Calculated properties

- MgZn3SeTe3 (space group P3m1), on the lattice of MgCd3SeTe3: GGA-PBEsol mean electron mass 0.06 electron masses
- CrGaB2O6 (space group R-3, rhombohedral), +0.75% uniaxial strain along [0001]: GGA-PBEsol (remark: doubtful) mean electron mass 2.48 electron masses
- C6H8Cl2N2Pt (space group P2/c, monoclinic): r²SCAN+rVV10 mean electron mass 1.50 electron masses
- CsLi2I3 (space group P-4m2, tetragonal): GGA-PBEsol mean electron mass 0.32 electron masses
- C5H12N2S (space group P21/c), at 1 GPa: LDA mean electron mass 3.10 electron masses
- ordered In0.4Ga0.6P0.8As0.2 (space group Cm, monoclinic): r²SCAN mean electron mass 0.09 electron masses
- Ba4ZrSn2RuO12 (space group R-3m, rhombohedral): GGA-PBEsol (remark: doubtful) mean electron mass 4.44 electron masses
- Ba3Ga2O6 (space group I4/mmm), at 5 GPa: r²SCAN mean electron mass 0.41 electron masses
- α-nickel molybdate: HSE (remark: doubtful) mean electron mass 1.57 electron masses
- SrZrTi2O7 (space group C2, monoclinic), on the lattice of CaZrTi2O7: optB88-vdW (remark: doubtful) mean electron mass 2.28 electron masses
- GdAgS2 (space group I4_1md, tetragonal): HSE mean electron mass 0.31 electron masses
- C8H6I4 (space group P-1, triclinic), at 4.5 GPa: r²SCAN+D3(BJ) mean electron mass 1.85 electron masses